Calculated properties

formula, symmetry, system, theory, result
Sn4O, Pm-3m, -, r2SCAN, volume 23.3 Å³ per atom
Y₃Sc₂InN₆, C2/m, uniaxially strained by +3.6% along [010], r2SCAN, lowest optical phonon at the zone centre (negative if imaginary) -153.3 cm⁻¹
TaMoSe₂Te₂, P3m1, "+1.6% biaxial strain in (0001), no Poisson relaxation", LDA, density of states within about 0.2 eV of the Fermi level 0.513 states/eV per atom
CoNiB₂, Pmn2₁, -, r2SCAN, resistivity at 300 K 19.7 μΩ cm